According to r2SCAN molecular dynamics, the recoil ejection of W from the surface of (110) surface of tungsten, initially bare, with 10.6 oxygen atoms added per square nanometer (single MD trajectory, 17.97 eV outward normal recoil of W (10 W-W, 3 W-O surface bonds, depth 1.16 Å below the top atom), cell area 0.85 nm², 0 K) has a spin moment inside the atomic spheres of the tungsten at 107.4 fs of 3.91 μ_B, a spin moment inside the atomic spheres of the tungsten at 132.34 fs of 4.14 μ_B, a spin moment inside the atomic spheres of the tungsten at 164.15 fs of 4.38 μ_B, a spin moment inside the atomic spheres of the tungsten at 198.2 fs of 4.44 μ_B and a spin moment inside the atomic spheres of the tungsten at 233.77 fs of 4.50 μ_B.